Computed values

formula & system & method & remark & result \\
\hline
unsupported 7-cation-layer ZrO2 (-101) slab cleaved from the monoclinic P21/c phase & adsorbate-free & r2SCAN+rVV10 & not checked against measurements & E_surf (mean of both faces) 1.64 J/m²; relative energy ΔE referenced to monoclinic P21/c bulk 517.0 meV per cation; magnitude of the vacuum-level step across the film 0.00 eV \\
unsupported 8-cation-layer HfO2 (-111) slab cleaved from the monoclinic P21/c phase & in-plane lattice: relaxed, reference area: as cut, surfaces: bare & r2SCAN+rVV10 & not checked against measurements & E_surf (mean of both faces) 1.48 J/m²; relative energy ΔE referenced to monoclinic P21/c bulk 252.1 meV per cation; magnitude of the vacuum-level step across the film 0.00 eV \\
a free-standing (101) film of 6 cation layers cut from tetragonal (P42/nmc) Hf0.5Zr0.5O2 & indexed on a 3.6 × 3.6 × 5.2 Å cell, Hf and Zr in alternate planes, bare & PBEsol on r2SCAN+rVV10 geometries & not checked against measurements & E_surf (mean of both faces) 1.22 J/m²; relative energy ΔE referenced to monoclinic P21/c bulk 392.1 meV per cation; energy of the parent bulk crystal relative to the bulk monoclinic (P21/c) phase 106.6 meV per cation; magnitude of the vacuum-level step across the film 0.02 eV \\